N_O defect in amorphous InGaZnO4, on O site, pre-defect bond distances 1.97 Å to Zn and 2.06/2.20/2.21 Å to In
functional: r²SCAN
remark: a learned potential made the glass; not checked against measurements, and a related check on crystals missed; one site in one model
reaction energy for filling the oxygen vacancy with ½N2 (charge state 0 → -1, Fermi level at the CBM, negative if favorable): 0.72 eV
reaction energy for filling the oxygen vacancy with ½N2 (charge state +2 → -1, Fermi level at the CBM, negative if favorable): 0.88 eV

SO2 on H-terminated Si(111), all top-layer Si dangling bonds capped by H, coverage 0.87 × 10¹⁴ cm⁻², molecular state
functional: RPBE-D3//r2SCAN+rVV10
remark: not checked against measurements
adsorption energy, defined as E(adsorbate/surface) − E(surface) − E(free adsorbate): -0.18 eV

HCOOH(a) → HCO(a) + OH(a) on Rh(111) precovered with 3.0 × 10¹⁴ CH2CHCH2/cm², slab cell with a surface area of 1.01 nm²
functional: rev-vdW-DF2
remark: this method missed its lab check on clean surfaces' barriers; any barrier to entering the layer is left out
transition-state energy referenced to the vapour-phase reactant: -0.29 eV

CHCHCHCHCHCH2CHC on the Al-terminated (001) surface of θ-phase CuAl2
functional: rev-vdW-DF2
net QTAIM charge on the adsorbate: -4.29 e
adsorbate-induced work function change, one adsorbate per 1.46 nm²: -0.08 eV
highest harmonic wavenumber of the adsorbate: 2993 cm-1

beta-Si3N4, Hf substitutional on Si, spin-polarized, total moment 1 μB at charge state -1 and 0 μB at charge state -2
functional: r²SCAN
remark: such values missed their lab check
Franck–Condon relaxation energy in charge state -1 after a vertical transition from charge state -2: 1.56 eV
Huang-Rhys parameter for charge state -1, from the relaxed geometry of charge state -2: 31
effective vibrational energy ħΩ of the charge -1 state along the -1/-2 configuration coordinate: 46 meV
Franck–Condon relaxation energy in charge state -2 after a vertical transition from charge state -1: 1.12 eV
Huang-Rhys parameter for charge state -2, from the relaxed geometry of charge state -1: 20
effective vibrational energy ħΩ of the charge -2 state along the -1/-2 configuration coordinate: 50 meV

amorphous In-Ga-Zn-O (In:Ga:Zn = 1:1:2), O atom (bonded to 1 In and 2 Zn at 1.92 to 2.11 Å), quenched sample no. 4, free of defects
functional: r²SCAN
remark: such values missed their lab check; a learned potential made the glass
¹⁷O quadrupole coupling C_Q (eQV_zz/h): -1.50 MHz
η (EFG): 0.32

amorphous In-Ga-Zn-O (In:Ga:Zn = 2:1:2), O atom (bonded to 3 In and 1 Zn; 3.11 Å from the defect) at interstitial H (charge +1; as a hydroxyl; nearest metals In at 2.6 Å, Zn at 2.7 Å, In at 2.7 Å, In at 2.7 Å and In at 2.8 Å)
functional: LAK on r2SCAN geometries
remark: such values missed their lab check; a learned potential made the glass
¹⁷O quadrupole coupling C_Q (eQV_zz/h): -0.87 MHz

otherwise bare Ge(001)-2×1 surface with a full top layer of Si atoms, reaction PH3(g) → PH2* + H* (dissociative adsorption) at the two atoms of one dimer (bare Si and bare Si), in-plane supercell area 2.56 nm²
functional: transition-state theory on r2SCAN+rVV10
remark: this method missed its lab check on barriers
log10(k/s⁻¹) from the adsorbed state at 300 °C: 7.4
log10(k/s⁻¹) from the adsorbed state at 400 °C: 8.2
log10(k/s⁻¹) from the adsorbed state at 500 °C: 8.7